Simulation summary

Crystal & Space group & Method & Remark & Net moment [μB per atom] \\
\hline
Pd3Cu4Ag & Im-3m & DFT-r2SCAN & - & 0.00 \\
SmAgUO5 & P4/nmm & DFT-r2SCAN & 4f moments left out & 0.00 \\
BiRhRuO6 & Cc & r2SCAN+rVV10 & - & 0.00 \\
Ba2Sr2BeO5 & Pmc21 & r2SCAN+rVV10 & - & 0.00 \\
Ba2SrAl2N4 & Pnna & DFT-r2SCAN & - & 0.00 \\
SbSe3 & P1 & r2SCAN+rVV10 & - & 0.00 \\
Y2Sc2ZrP3 & P21/c & DFT-r2SCAN & the magnetic order is undecided & 0.00 \\
Mg2(SO4)S & P-1 & r2SCAN+rVV10 & - & 0.00 \\
Ti2VGa & Fm-3m & DFT-r2SCAN & - & 0.41 \\
Y8MnFe4Sc2GaO24 & P21/c & DFT-r2SCAN & - & 0.10 \\
Si3As2Se3 & P21 & r2SCAN+rVV10 & - & 0.00 \\
Mn4Co & R-3m & DFT-r2SCAN & - & 0.00 \\